Formula	System	Method	Remark	Result
a-HfO2 (6.7 OH/nm²)	reaction [I]* + HfCp(NMe2)3 → NMe2* + [I]Hf(C5H5)(NMe2)2 (HfCp(NMe2)3 = (cyclopentadienyl)tris(dimethylamido)hafnium) at a full inhibitor layer of iodoethane (bound by EtI → C2H5* + I*; 1.7 per nm²), less one molecule per cell,, in-plane cell area 1.19 nm²	r²SCAN+rVV10	one patch of a glass that a learned potential made	reacting Hf-I distance at the transition state (shorter of two) 2.98 Å; reacting Hf-I distance at the transition state (longer of two) 3.71 Å; reacting N-Hf distance at the transition state (shorter of two) 2.14 Å; reacting N-Hf distance at the transition state (longer of two) 3.22 Å
W(110) (clean surface)	reaction HfI4 → HfI3* + I* at a full inhibitor layer of acetylacetone (enol) (bound by Hacac → C5H7O2* + ½ H2; 2.7 per nm²), less one molecule per cell,, in-plane cell area 1.48 nm²	r²SCAN+rVV10	-	reacting Hf-I distance at the transition state 4.15 Å; reacting Hf-W distance at the transition state 3.00 Å; reacting I-W distance at the transition state 3.10 Å